ordered Sn0.2Si0.8C [#119]; GFN1-xTB (tight binding); hole effective mass mh* harmonically averaged over directions 0.791 m₀; arithmetic mean of the Voigt and Reuss shear moduli 119.7 GPa; VRH Young's modulus 298.4 GPa; stiffness matrix element C11 409.0 GPa; stiffness matrix element C12 57.38 GPa
ordered Mg0.5Zn0.5O [#156]; rigid-ion Morse (force field); cell volume per atom 11.8 Å³ per atom